Calculations on the recoil ejection of Cl from the surface of Cl-terminated Si(100)-(2×1) (one Cl per dimer atom) (5.107 eV Cl recoil perpendicular to and away from the surface, outermost site, 1 Cl–Si surface bond, cell area 1.18 nm², 0 K, one run) with r²SCAN molecular dynamics yield a greatest force pulling the Cl back of 2.74 eV/Å, a rise of the Cl at the greatest force of 0.60 Å, an angle of its flight from the normal (as the Cl comes clear) of 21 degrees, a kinetic energy of its lateral motion (as the Cl comes clear) of 0.07 eV, a kinetic energy of the slab (as the Cl comes clear) of 0.35 eV and a largest displacement in the slab (as the Cl comes clear) of 0.26 Å.